Within HSE06 hybrid DFT, an O vacancy with added H near the interface of amorphous Al2O3 on amorphous SiO2 (2.6 Å into the amorphous Al2O3 from interface 1) (remark: one site in one model; includes a wider rearrangement of the stack; a lower structure may be missing; the passivant doesn't stay bonded at the defect; its depth differs with its charge; not checked against measurements) is found to have a binding energy of H relative to interstitial H at 2.1 Å into the amorphous Al2O3, positive for bound, EF at the a-Al2O3 VBM of 0.21 eV and a binding energy versus interstitial H 2.1 Å into amorphous Al2O3, positive if bound, EF at the center of the a-Al2O3 band gap of 0.21 eV.